Simulation summary

| Formula | System | Method | Remark | Bader charge of O (one atom 3.0 Å from the defect's centre) [e] | Bader charge of O (one atom 3.1 Å from the defect's centre) [e] | Bader charge of O (mean over 3 atoms 3.3 Å from the defect's centre) [e] | Bader charge of O (one atom 3.4 Å from the defect's centre) [e] | Bader charge of O (one atom 3.9 Å from the defect's centre) [e] | Bader charge of Hf (one atom 4.0 Å from the defect's centre) [e] |
|---|---|---|---|---|---|---|---|---|---|
| monoclinic hafnium oxide | vacancy–La complex (Vac(O)–La(Hf)), charge state -1, at the O site coordinated by 3 Hf at 2.04–2.14 Å | r2SCAN | the vacancy's electrons may be shared out unevenly | -1.32 | -1.32 | -1.36 | -1.37 | -1.36 | 2.64 |